We ran LDA on a free-standing 2D crystal of ordered W0.5Mo0.5Te2 in Pmn21, #31 (2 layers) and found that its density of states within about 0.2 eV of the Fermi level is 0.244 states/eV per atom.
When a free-standing 2D crystal of rhombohedral BN (2 layers) is calculated with rev-vdW-DF2, the cleavage energy is 0.39 J/m2.
When a (110) film of AgGaS2 (about 8 Å thick (on the ordered crystal's own axes), with Te for the outermost S) is calculated with PBE, the mean distance to the nearest neighbour is 2.398 Å, the height between the outermost atoms is 7.996 Å and the distance from a replaced site to the nearest atom of the rest of the film is 2.518 Å.
When a (11-20)-oriented surface of NiCu2Al4 in R3m, #160 (5.5 Å film) is calculated with MACE-MPA-0 (machine-learned potential), the surface energy is 1.15 J/m2.
When Cu4BiAs2PS4 in Pm is calculated with PET-MAD-S 1.6 (machine-learned potential), the bulk modulus is 67 GPa.
When a (11-20)-oriented surface of Mg2LaTaO6 in R-3, #148 (5.6 Å film) is calculated with RPBE (remark: doubtful: it includes the strain energy of another functional's geometry), the surface energy is 0.80 J/m2.
We ran PBE+D3(BJ) on a sheet of Janus PtSSe in P3m1 (2 layers) and found that its cleavage energy is 0.72 J/m2.
When neutral interstitial Se (Se_i) in ordered Hf0.25Zr0.75S0.25Se1.75 in P3m1, #156 (36-atom cell) is calculated with PBE+D3(BJ), the largest shift of a host atom is 1.143 Å.